## titanium in P6<sub>3</sub>/mmc, point defect He<sub>i</sub>, alternative low-energy site, He coordinated by 4 Ti, 1.65 Å from the nearest ideal Ti position
DFT-r2SCAN results
nearest He–Ti separation: 1.88 angstrom

## dititanium nitride in P4<sub>2</sub>/mnm, helium diffusing interstitially, He surrounded by 4 Ti and 3 N at the rate-determining saddle point for three-dimensional diffusion
DFT-r2SCAN results
nearest He–Ti separation: 1.78 angstrom
nearest He–N separation: 2.09 angstrom
distance between the He atom and the closest Ti site of the perfect lattice: 1.66 angstrom
He hop length: 2.23 angstrom